Simulation summary

crystal  symmetry  system  functional  remark  result
InGaAlAs3  P3m1  (11-20) surface, 8.2 Å film  HSEsol  -  calculated band gap 1.68 eV
gamma-lithium metaaluminate  -  neutral interstitial O, relative to the pure elements, supercell of 32 atoms  DFT-PBEsol  -  formation energy 1.52 eV
cubic gallium(III) antimonide  -  (110) surface plane, film 13.0 angstroms in thickness  DFT (LDA)  doubtful: it includes the strain energy of another functional's geometry  surface energy 0.65 J/m²
ordered Na0.25Li0.75H  Pm-3m, No. 221  neutral Na vacancy, 32 atoms per supercell  PBE+D3(BJ)  doubtful  net spin moment of the cell 0.000 μB; largest spin moment on one atom 0.000 μB